| Formula | Space group | Theory | Result |
|---|---|---|---|
| SrSc4In5 | P4/mmm | r2SCAN meta-GGA | Bader partial charge averaged over Sr sites 1.23 e; Bader partial charge averaged over Sc sites 1.34 e; Bader partial charge averaged over In sites -1.31 e |
| BaAc2H8 | No. 71 | r2SCAN meta-GGA | distance between nearest hydrogen atoms 2.44 Å; nearest-neighbour bond length d(Ac–H) 2.50 Å; nearest-neighbour bond length d(Ba–H) 2.62 Å |
| G-La2Si2O7 | P21/c | r2SCAN meta-GGA | average Bader volume per La atom 18.6 Å^3; average Bader volume per Si atom 2.8 Å^3; average Bader volume per O atom 16.2 Å^3 |
| C10H10N2S6 | P-1 | r²SCAN+rVV10 | hull distance 194 meV per atom; E_coh 4.58 eV atom⁻¹; theoretical density 1.72 g/cm3 |
| La3Pd5 | No. 63 | r2SCAN meta-GGA | bare Drude plasma energy 2.81 eV; minimum unscreened plasma energy over polarizations 2.70 eV; first (lowest) plasmon energy 10.13 eV; percentage of solar radiation absorbed by an opaque slab 47 %; VLT (10 nm film) 28 %; hyperbolic window width 0.00 eV |
| HfPd5Au6 | No. 71 | r2SCAN meta-GGA | average Bader volume per Hf atom 12.1 Å^3; average Bader volume per Pd atom 15.6 Å^3; average Bader volume per Au atom 17.9 Å^3 |
| K2SrBe2Cl8 | R-3m | r²SCAN+SOC | r2SCAN+SOC band gap 5.75 eV |
| La5IrS4 | No. 139 | r²SCAN+rVV10 | sulfur 3p band centre (filled states only, Fermi level at zero) -4.54 eV |